Computed values

Crystal, System, Functional, Remark, Result
(101) face of alpha-cristobalite SiO2 carrying 4.9 hydroxyls per square nanometre as single silanols, "C atom (in C7H19HfN2O; bonded to 2 H, N and C; one of 2 alike) of the adsorbed product of the step O-Hf(NEtMe)3* + MeOH → O-Hf(NEtMe)2(OMe)* + HNEtMe (earlier: Hf(NEtMe)4 binds at O-H and loses NEtMe as HNEtMe), adsorbed at an areal density of 0.61/nm²", r2SCAN ΔSCF on r2SCAN+rVV10 geometries, not checked against measurements; the product may have lower forms, "E_B(C 1s) − E_B(C 1s of C bonded to 2 H, N and C in gas-phase Hf(NEtMe)4) -0.29 eV; initial-state part of the C 1s shift (relative to C bonded to 2 H, N and C in gaseous Hf(NEtMe)4) 0.31 eV; final-state (screening) part of the C 1s shift (relative to C bonded to 2 H, N and C in gaseous Hf(NEtMe)4) -0.60 eV"
bare monoclinic HfO2(-111), "C atom (in C5HF6O2; bonded to 3 F and C; C-F 1.34 to 1.35 Å, C-C 1.55 Å) of reacted hexafluoroacetylacetone (enol) (split into C5HF6O2 (on Hf) and H (on O)), coverage 0.76 per nm²", HSE06 ΔSCF on r2SCAN+rVV10 geometries, not checked against measurements; other products may be lower, "C 1s photoelectron binding-energy shift ΔE_b measured from the C of a free hexafluoroacetylacetone (Hhfac) molecule that is bonded to 3 F and C at heavy-atom distances of 1.32, 1.34, 1.35 and 1.54 Å -1.01 eV"
clean Ru(0001), "C atom (in C13H17HfO; bonded to 3 H and C; C-C 1.47 Å) of reacted Hf(MeCp)2Me(OMe) (split into C13H17HfO (on Ru) and CH3 (on Ru)), adsorbed at an areal density of 0.63/nm²", PBEsol ΔSCF on r2SCAN+rVV10 geometries, not checked against measurements; other products may be lower, "core-level C 1s binding-energy shift (relative to C bonded to 3 H and C in gaseous Hf(MeCp)2Me(OMe), after adding the adsorbate-free surface's work function) -0.61 eV"
bare alpha-Al2O3 (0001), "C atom (bonded to 3 H and C; one of 2 alike) of intact adsorbed AlMe2(OiPr), adsorbed at an areal density of 0.73/nm²", PBEsol ΔSCF on r2SCAN+rVV10 geometries, "not checked against measurements; at best metastable, as a reacted form is lower", C 1s CLS (zero at C attached to 3 H and C in gas-phase Me2AlOiPr) -0.30 eV